Relaxed structures from a DFT study of these cases:
- Pt on Si's site with added H near the interface of SiO2 on Si0.75Ge0.25(001) strained to Si
- Pt on Si's site near the interface of SiO2 on Si0.75Ge0.25(001) strained to Si

They can include metastable forms and reference structures, such as a clean host or a free molecule. Learned potentials proposed many of the starting structures, and made any amorphous part.

A periodic cell (Ge20H7O69PtSi112, charge -3), relaxed in HSE06:
209
Lattice="10.8886 0 0 0 10.8886 0 0.5327 0.1803 30.2467" pbc="T T T"
O 2.84 8.205 0.142
O 8.344 2.725 0.253
Si 1.686 7.118 0.62
Si 1.313 1.298 0.737
Si 4.425 4.137 0.673
Si 3.953 9.322 0.66
Si 7.273 1.586 0.792
Si 7.49 7.398 0.803
Si 9.172 9.119 0.775
Si 9.453 3.785 0.874
Si 2.838 5.435 1.865
Si 2.842 0.04 1.985
Si 8.348 5.533 1.992
Si 0.119 8.218 1.977
Si 5.601 8.219 1.958
Si 5.705 2.787 2.071
Si 8.315 10.861 2.105
Si 0.065 2.611 2.191
Si 4.23 1.42 3.326
Si 1.529 4.075 3.32
Si 4.224 6.799 3.273
Si 7.025 4.163 3.415
Si 9.726 6.826 3.378
Si 1.496 9.557 3.357
Si 6.88 9.562 3.414
Si 9.626 1.292 3.535
Si 2.902 2.774 4.704
Ge 0.156 5.417 4.75
Si 2.893 8.184 4.657
Si 8.331 8.203 4.692
Ge 5.523 0.032 4.782
Si 8.329 2.771 4.785
Ge 5.552 5.46 4.75
Ge 0.143 10.829 4.844
Ge 1.548 1.41 6.147
Ge 1.555 6.841 6.128
Ge 6.99 6.853 6.137
Si 4.176 9.509 6.139
Ge 6.949 1.416 6.177
Si 4.211 4.085 6.16
Si 9.682 4.074 6.175
Si 9.629 9.482 6.189
Si 0.149 2.75 7.536
Si 5.565 2.766 7.549
Si 8.326 5.431 7.523
Si 2.891 5.454 7.535
Si 5.581 8.205 7.505
Si 11.015 8.155 7.525
Si 2.87 10.878 7.524
Si 8.319 10.893 7.537
Si 4.204 1.39 8.867
Si 9.656 1.409 8.882
Si 1.529 4.082 8.885
Si 6.962 4.088 8.902
Si 4.246 6.845 8.87
Si 9.665 6.798 8.884
Si 1.497 9.522 8.866
Si 6.943 9.539 8.885
Si 2.897 8.208 10.222
Si 8.301 8.166 10.223
Ge 10.997 10.882 10.247
Si 2.894 2.749 10.26
Si 8.328 2.761 10.288
Ge 11.022 5.404 10.276
Ge 5.587 5.459 10.285
Ge 5.554 10.916 10.26
Ge 1.564 6.823 11.621
Si 9.648 9.473 11.604
Ge 1.543 1.371 11.657
Ge 6.936 1.403 11.707
Si 4.234 4.071 11.689
Si 9.634 4.101 11.722
Ge 7.017 6.803 11.718
Si 4.182 9.574 11.662
Si 10.958 8.086 12.925
Si 11.027 2.714 13.017
Si 5.56 8.226 12.977
Si 8.25 10.77 12.986
Si 5.586 2.804 13.148
Si 2.896 5.422 13.058
Si 2.89 10.923 13.114
Si 8.468 5.557 13.179
Si 9.622 1.265 14.237
Si 1.424 9.434 14.206
Si 1.502 4.057 14.404
Si 7.043 4.182 14.437
Si 4.252 6.887 14.356
Si 6.871 9.489 14.443
Si 4.207 1.452 14.506
Pt 9.733 6.982 14.553
H 10.651 7.949 15.473
Si 10.861 10.656 15.543
Si 8.368 2.64 15.656
Si 2.732 8.13 15.651
Ge 11 5.35 15.844
Ge 5.768 5.721 15.805
Si 8.202 8.148 15.845
Si 3.001 2.972 15.905
Ge 5.55 10.907 15.88
O 1.038 0.721 16.363
Si 10.077 3.514 16.993
Si 4.185 4.609 17.045
Si 3.896 9.591 17.044
Si 7.287 1.169 17.112
Si 1.766 6.504 17.088
Si 9.308 9.727 17.061
Si 0.808 1.909 17.422
O 2.31 2.538 17.384
Ge 6.828 7.191 17.525
O 3.042 5.625 17.66
O 8.379 10.966 17.669
H 2.986 10.515 17.773
O 4.99 3.985 18.331
O 6.78 2.031 18.417
H 9.617 3.82 18.367
O 1.068 7.196 18.409
O 9.961 8.989 18.404
Si 5.226 8.544 18.612
O 0.412 1.207 18.837
Si 6.293 3.417 19.071
Si 10.595 7.678 19.105
O 7.516 4.482 19.179
O 9.541 6.434 19.184
Si 7.956 6.052 19.354
O 5.848 9.829 19.477
O 4.602 7.578 19.81
Si 10.928 1.228 20.381
O 5.807 3.105 20.58
O 11.019 8.136 20.618
O 9.331 1.158 20.722
O 0.625 2.592 21.001
O 7.729 6.345 20.974
Si 5.606 10.399 20.96
O 0.689 10.774 21.034
O 4.624 0.786 21.056
O 3.229 2.964 21.265
Si 4.515 7.698 21.408
Si 4.698 2.349 21.451
Si 10.909 9.409 21.588
O 7.023 10.879 21.558
O 1.577 4.961 21.69
Si 8.579 0.23 21.82
Si 1.765 3.34 21.839
O 3.006 7.296 21.836
O 4.915 9.214 21.842
O 9.332 9.69 21.865
O 5.499 6.694 22.206
Si 6.999 6.135 22.392
Si 2.307 6.07 22.608
O 6.971 4.578 22.87
O 5.201 2.549 22.985
O 0.756 9.109 22.992
O 8.72 0.936 23.265
O 1.548 2.833 23.358
O 3.463 5.249 23.387
O 7.685 6.97 23.612
O 1.303 6.656 23.727
Si 6.199 3.512 23.814
H 2.01 3.263 24.08
Si 0.639 8.051 24.191
O 9.994 7.761 24.516
O 7.21 2.568 24.647
Si 8.095 1.217 24.712
O 5.342 4.349 24.906
Si 3.934 5.123 24.911
Si 8.556 7.231 24.945
O 7.193 10.825 25.174
O 1.346 8.637 25.502
O 2.761 4.229 25.587
O 4.082 6.582 25.571
O 9.335 1.477 25.716
O 8.716 5.836 25.765
O 7.933 8.383 25.91
O 5.432 8.859 25.982
H 2.835 10.594 26.068
Si 6.879 9.585 26.177
O 0.769 2.711 26.412
Si 4.548 7.675 26.67
Si 2.135 9.446 26.654
Si 10.158 2.253 26.864
Si 2.041 3.588 26.883
O 9.357 3.627 27.202
Si 8.977 5.207 27.236
O 3.232 8.4 27.271
O 3.129 2.644 27.602
O 5.301 4.176 27.669
O 6.925 10.218 27.668
O 1.626 4.801 27.844
O 5.406 6.852 27.776
O 1.087 9.985 27.756
O 10.196 6.039 27.927
O 5.375 1.473 27.998
O 10.334 1.189 28.072
O 7.608 5.38 28.064
Si 4.581 2.849 28.284
Si 6.029 5.466 28.357
Si 6.162 0.264 28.757
Si 0.583 5.555 28.822
Si 11.035 10.795 28.801
O 9.95 9.775 29.431
O 1.397 6.752 29.527
H 7.734 7.332 29.616
O 5.119 10.22 29.56
O 7.232 0.976 29.716
O 4.434 3.161 29.856
O 10.906 4.485 29.869
H 2.397 2.445 30.034
O 5.779 5.387 29.951
O 1.009 0.41 30.052
